Calculated properties

formula; symmetry; system; theory; result
VWB4; Pmmm; +2% axial strain in the [100] direction; LDA; density of states within about 0.2 eV of the Fermi energy 0.454 states/eV per atom
Gd4SnPTe2; P2/m; -; PBEsol; "density of states within about 0.2 eV of the Fermi energy 0.861 states/eV per atom; spin polarisation of the electronic states near the Fermi level -60.84 %; largest single-site spin moment (m_max) 6.905 μB"